Li2AgPb (F-43m) by r2SCAN -> centre of the filled Ag d states -4.94 eV
LiFe2Ni6Ge4 (#191) by r2SCAN -> calculated band gap 0.00 eV
MnRu3C (Pm-3m) by PBE -> density 9.56 g/cm³, energy above competing phases 207 meV/atom, cohesive energy 6.22 eV/atom, states at Fermi level 0.68 per eV per atom
UNTe (#129) by r2SCAN -> energy given off in reacting with ice 1.03 eV per molecule